Simulation summary

compound, case, functional, remark, boron-11 hyperfine tensor eigenvalue closest to zero [MHz], intermediate-magnitude principal value of the ¹¹B hyperfine tensor [MHz], boron-11 HFC principal value (largest in magnitude) [MHz], core contribution to A_iso(¹¹B) [MHz]
c-boron nitride, "(Mg_B–C_N) defect complex, charge -1, spin 1/2, about C3v symmetry, nucleus: B with 4 N at 1.54 to 1.57 Å, 3.73 Å from the atom with the most spin, mean of 3 alike", DFT-HSE06, in a test radical the isotropic part was over 25% off the all-electron value, 5.02, 5.03, 9.14, -0.83